Calculated properties

PBEsol ΔSCF on r2SCAN+rVV10 geometries gives an O atom (bonded to C, and to 3 Mo of the surface) of intact adsorbed acetic acid on Mo(110) (clean surface) (areal coverage of 0.89 per square nanometer) an O 1s BE (vs. E_F, one-point calibration to experiment) of 532.00 eV.

HSE06 ΔSCF on r2SCAN+rVV10 geometries gives a surface O atom (bonded to Ga, and to Si of the adsorbate; 1.0 Å below the adsorbate-free surface's top heavy atom) beside reacted SiCl4 (split into Cl3Si (on O) and Cl (on Ga)) on a-InGaZnO4 with OH coverage of 6.9 nm⁻² (areal coverage of 0.86 per square nanometer) (remark: its lab check passed, but had no case like this; one small patch, and a learned potential made the glass; the surface is metastable, as it has a lower form; other products may be lower) an E_B(O 1s) (adsorbate-free surface E_vac = 0, calibrated to one experimental line) of 536.30 eV and an oxygen 1s core-electron binding energy shift (ΔCEBE) from the same level in the substrate of 1.77 eV.

PBEsol ΔSCF on r2SCAN+rVV10 geometries gives a surface O atom (bonded to Si, and to La of the adsorbate; accepting an H bond from O; 0.3 Å below the adsorbate-free surface's top heavy atom; one of 2 alike) beside the adsorbed product of the step La-O-H* + Hf(NMe2)4 → La-O-Hf(NMe2)3* + HNMe2 (earlier: LaCp3 binds at O-H and loses Cp as CpH, then H2O replaces the grafted group's Cp with OH, releasing CpH (twice)) on α-cristobalite SiO2(101) with 4.9 single silanols per nm² (coverage 0.61 per nm²) (remark: its lab check passed, but had no case like this; the product may have lower forms) an E_B(O 1s) (adsorbate-free surface E_vac = 0, calibrated to one experimental line) of 535.96 eV and an oxygen 1s core-electron binding energy shift (ΔCEBE) from the same level in the substrate of -1.98 eV.

r2SCAN ΔSCF on r2SCAN+rVV10 geometries gives an O atom (in CHO2; bonded to C, and to Al of the surface) of reacted HCOOH (split into CHO2 (on Al) and H (on O)) on a-Al2O3 with OH coverage of 7.2 nm⁻² (areal coverage of 0.90 per square nanometer) (remark: one small patch, and a learned potential made the glass; the surface is metastable, as it has a lower form; other products may be lower) an E_B(O 1s) (adsorbate-free surface E_vac = 0, calibrated to one experimental line) of 537.77 eV, an oxygen 1s core-electron binding energy shift (ΔCEBE) from the same level in the substrate of 1.74 eV, an initial-state component of the O 1s binding energy shift with respect to the substrate line of 1.01 eV and a final-state component of the O 1s CLS (referenced to the substrate line) of 0.73 eV.